Computed values

Calculations on the (100) surface of Cd2SeS (Pmn21) (8.6 Å film) with AM05 yield a surface energy σ of 0.4 J/m^2.